Computed values

Ti(HPO4)2·H2O in P21/c by r²SCAN+rVV10 shifted to the HSE06 gap -> refractive index extrapolated to infinite wavelength 1.74, clamped-ion dielectric permittivity ε(∞) 3.03, index of refraction at 589 nm 1.77, long-wavelength Δn 0.050, Δn(589 nm) 0.057, reciprocal dispersive power 30
Cs3 H2 I1 in P3̄m1 by r²SCAN+rVV10 shifted to the HSE06 gap -> refractive index extrapolated to infinite wavelength 1.71, clamped-ion dielectric permittivity ε(∞) 2.94, index of refraction at 589 nm 1.76, long-wavelength Δn 0.024, Δn(589 nm) 0.029, reciprocal dispersive power 20
Rb3La2PuSe6 in C2/m by r²SCAN+rVV10 shifted to the HSE06 gap -> refractive index extrapolated to infinite wavelength 2.11, clamped-ion dielectric permittivity ε(∞) 4.43, index of refraction at 589 nm 2.18, long-wavelength Δn 0.121, Δn(589 nm) 0.148, photon energy at which the direct absorption coefficient reaches 1 μm⁻¹ 3.07 eV
Fe2 Ir1 O9 Sr3 in C2/m by r²SCAN+U shifted to the HSE06 gap -> refractive index extrapolated to infinite wavelength 2.68, clamped-ion dielectric permittivity ε(∞) 7.18, index of refraction at 589 nm 2.47, long-wavelength Δn 0.139, Δn(589 nm) 0.948, photon energy at which the direct absorption coefficient reaches 1 μm⁻¹ 1.09 eV